DFT results

Calculations on hafnium orthosilicate in F-43m, #216 (+2% biaxial strain in the (111) plane, other dimensions held) with CHGNet 0.3.0 (machine-learned potential) yield an E_strain of 13.28 meV per atom and a mean in-plane normal stress in the tension-positive convention of 4.525 GPa.

With rigid-ion Morse (force field), we obtain for Si2GeO6 in C222, #21 (+2% biaxial strain in the (001) plane) an E_strain of 4.766 meV per atom and a mean in-plane normal stress in the tension-positive convention of 2.547 GPa.

With PET-OMat-S (machine-learned potential), we obtain for Ru3SiGe4 in P3m1 (-1.5% biaxial strain in the (0001) plane) an E_strain of 3.588 meV per atom and a mean in-plane normal stress in the tension-positive convention of -2.138 GPa.

With SevenNet-l3i5 (machine-learned potential), we obtain for ordered Hf0.25Zr0.75O2 in Pmm2, #25 (+1% biaxial strain in the (010) plane) an E_strain of 1.572 meV per atom and a mean in-plane normal stress in the tension-positive convention of 2.103 GPa.

With MACE-MPA-0 (machine-learned potential), we obtain for Ge2STe in Cm (-2.25% biaxial strain in the (100) plane) an E_strain of 5.203 meV per atom and a mean in-plane normal stress in the tension-positive convention of -1.442 GPa.

With rev-vdW-DF2, we obtain for arsenic pentafluoride in I4/m, #87 (+1% biaxial strain in the (001) plane, other dimensions held) an E_strain of -0.017 meV per atom and a mean in-plane normal stress in the tension-positive convention of 0.200 GPa.

With rigid-ion Morse (force field), we obtain for silicon dioxide in P6_222, #180 (+2% uniaxial strain along [0001]) an E_strain of 1.837 meV per atom and a σ (uniaxial, tension positive) of 2.182 GPa.

Calculations on TiCrCSi in R3m, #160 (-4.5% uniaxial strain along [0001], other dimensions held) with MACE-MPA-0 (machine-learned potential) yield an E_strain of 23.75 meV per atom and a σ (uniaxial, tension positive) of -13.83 GPa.

With PET-MAD-S 1.6 (machine-learned potential), we obtain for beta-caesium lead iodide (-3% biaxial strain in the (001) plane) an E_strain of 9.615 meV per atom and a mean in-plane normal stress in the tension-positive convention of -1.167 GPa.

With SevenNet-0 (machine-learned potential), we obtain for KLaTiO4 in P4/nmm (-1.6% biaxial strain in the (001) plane) an E_strain of 3.458 meV per atom and a mean in-plane normal stress in the tension-positive convention of -2.407 GPa.

Calculations on Sn2HfGeN4 in Cm, #8 (+3.6% shear strain between [100] and [010]) with PBE yield an E_strain of 2.982 meV per atom and a τ of 1.683 GPa.

Calculations on AlBN2 in P3m1, #156 (-2.4% biaxial strain in the (0001) plane) with SCAN yield an E_strain of 18.95 meV per atom and a mean in-plane normal stress in the tension-positive convention of -15.66 GPa.

Calculations on Ga2AlPAs2 in C2, #5 (+2.25% biaxial strain in the (001) plane) with GFN1-xTB (tight binding) yield an E_strain of 5.991 meV per atom and a mean in-plane normal stress in the tension-positive convention of 1.817 GPa.

With CHGNet 0.3.0 (machine-learned potential), we obtain for rutile nickel difluoride (+2% biaxial strain in the (001) plane) an E_strain of 2.654 meV per atom and a mean in-plane normal stress in the tension-positive convention of 1.871 GPa.

With r2SCAN, we obtain for β-tin(IV) nitride in P6_3/m, #176 (-3% biaxial strain in the (0001) plane) (remark: doubtful) an E_strain of 22.45 meV per atom.

With LDA, we obtain for GeBi2Sb2Te7 in P3m1, #156 (-1.5% biaxial strain in the (0001) plane) an E_strain of 3.598 meV per atom and a mean in-plane normal stress in the tension-positive convention of -1.227 GPa.

With PET-OMAD-S (machine-learned potential), we obtain for ordered Hf0.5Zr0.5O2 in Pc, #7 (-1.5% biaxial strain in the (100) plane) an E_strain of 5.985 meV per atom and a mean in-plane normal stress in the tension-positive convention of -5.489 GPa.

Calculations on CoAsO3 in R3c, #161 (+3% biaxial strain in the (0001) plane, other dimensions held) with PBEsol yield an E_strain of 18.74 meV per atom, a mean in-plane normal stress in the tension-positive convention of 9.140 GPa and an average DOS within approximately ±0.2 eV of the Fermi level of 0.343 states/eV per atom.

Calculations on LuInTa2O8 in P2, #3 (+3% biaxial strain in the (001) plane) with PET-OMat-S+D3(BJ) (machine-learned potential) yield an E_strain of 17.86 meV per atom and a mean in-plane normal stress in the tension-positive convention of 7.408 GPa.

With PBEsol, we obtain for Ag5In4Sn in Cm, #8 (+1% biaxial strain in the (010) plane) (remark: doubtful) an E_strain of 0.950 meV per atom.

Calculations on In4AsPSb2 in Pm (+2% uniaxial strain along [100]) with PET-OMAD-S (machine-learned potential) yield an E_strain of 1.363 meV per atom and a σ (uniaxial, tension positive) of 0.743 GPa.

Calculations on CoNiO2 in R-3m, #166 (-3.6% biaxial strain in the (0001) plane, other dimensions held) with rigid-ion Morse (force field) yield an E_strain of 35.77 meV per atom and a mean in-plane normal stress in the tension-positive convention of -18.58 GPa.

Calculations on Ti2Nb2VN5 in R3m, #160 (+1% biaxial strain in the (0001) plane) with MACE-MPA-0 (machine-learned potential) yield an E_strain of 1.938 meV per atom and a mean in-plane normal stress in the tension-positive convention of 3.050 GPa.

With r2SCAN+D3(BJ), we obtain for ThGeO4 in I41/a (+1.5% biaxial strain in the (001) plane) an E_strain of 5.531 meV per atom and a mean in-plane normal stress in the tension-positive convention of 4.596 GPa.